Simulation summary

Compound, Symmetry, Case, Theory, Result
Pd14AuBi, P4/mmm, "neutral Bi-on-Pd antisite (site 5 of 5), 32-atom cell", r2SCAN+SOC, electronic DOS in a window of about ±0.4 eV centered on the Fermi energy 1.092 states/eV per atom
Sr₃Pd₂Sn₃, "C2/m, no. 12", "(010) surface, t_film = 9.3 Å", GGA-PBEsol, electronic DOS in a window of about ±0.2 eV centered on the Fermi energy 0.647 states/eV per atom
VRu2Zn, P4/mmm, "neutral Zn vacancy, 32-atom cell", r²SCAN, electronic DOS in a window of about ±0.4 eV centered on the Fermi energy 0.736 states/eV per atom
Co₅Pt₂, "C2/m, no. 12", "(001) surface, t_film = 17.1 Å", GGA-PBEsol, electronic DOS in a window of about ±0.2 eV centered on the Fermi energy 1.116 states/eV per atom; spin polarization near the Fermi level -70.44 %; largest local spin magnetic moment μ_spin 2.028 Bohr magnetons